Simulation summary

Calculations on tetragonal HfV4Ru5 (space group P4/mmm, no. 123) with r2SCAN meta-GGA yield a formation energy of -0.37 eV per atom. With r2SCAN meta-GGA, we obtain for ZnBeSe2 (space group Pmn21) a hole mass (along a) of 0.26 m_e, a hole mass (along c) of 1.5 m_e and a hole mass (along b) of 2.0 m_e. With r2SCAN meta-GGA, we obtain for tetragonal YCuAs2 (space group P4/nmm, no. 129) a permittivity at 633 nm (ε1) of 2.5 and a permittivity at 633 nm (ε2) of 12. With r²SCAN+rVV10 shifted to the HSE06 gap, we obtain for monoclinic C14H13N3O6 (space group P21, no. 4) an onset of direct absorption at 1 per μm of 3.32 eV, a calculated onset above band gap of 0.31 eV, an onset of direct absorption at 10 per μm of 4.26 eV, a direct absorption at 589 nm of 0.00 per μm and an efficiency of an ideal solar cell 0.5 μm thick by direct absorption of 2.1 %. With r2SCAN meta-GGA, we obtain for hexagonal Ba4Pt9In13 (space group P-6m2, no. 187) a states at Fermi level with spin-orbit coupling of 0.44 per eV per atom. With r²SCAN+rVV10, we obtain for monoclinic ordered BaSb0.5As0.5 (space group Cm, no. 8) a mean Bader charge (Ba) of 1.26 e, a mean Bader charge (Sb) of -1.16 e and a mean Bader charge (As) of -1.35 e. Calculations on CaFeC (space group P4/nmm) with r²SCAN+rVV10 yield a magnetic moment of 0.00 μB per atom. Calculations on C18H16BrNO2 (space group P-1) with r²SCAN+rVV10 yield an electrons per atom (filled shells, C 2p) of 2.8, a band centre from the valence band top (filled shells, C 2p) of -4.78 eV, an electrons per atom (filled shells, H 1s) of 0.6, a band centre from the valence band top (filled shells, H 1s) of -5.96 eV, an electrons per atom (filled shells, O 2p) of 4.7 and a band centre from the valence band top (filled shells, O 2p) of -2.89 eV.